Computed values

Crystal  Space group  Theory  Remark  Mixing enthalpy with respect to R3 Na₃WO₃F₃ and R3 Li₃WO₃F₃ [meV/atom]
Na₂LiWO₃F₃  R3  WC  doubtful: it includes the strain energy of another functional's geometry  8.018